Computed values

At the MACE-MPA-0 (machine-learned potential) level, neutral oxygen in an interstitial position in α-Ti (36-atom supercell, elemental reference states) shows a formation enthalpy of -5.8 eV.